{"compound": "monoclinic Te5Se", "space_group": "P2/c, #13", "system": "temperature: 300, bands: hse06, carriers: holes, doping: 19", "method": "AMSET without the carriers' screening of phonons (r2SCAN's bands fitted to HSE06's, with spin-orbit coupling)", "p-type carrier mobility at 300 K computed with AMSET [cm2/V·s]": 39, "hole drift mobility along the second-best axis at T = 300 K from AMSET [cm2/V·s]": 32, "fraction of hole scattering due to polar phonons in the pure crystal at 300 K [%]": 70, "1/τ_POP (holes, pure crystal, 300 K) [per ps]": 42.5, "hole drift mobility μ computed using AMSET at a carrier density of 10¹⁹ cm⁻³ and 300 K [cm2/V·s]": 29, "σ (p = 10¹⁹ cm⁻³, 300 K, AMSET) [S/cm]": 46}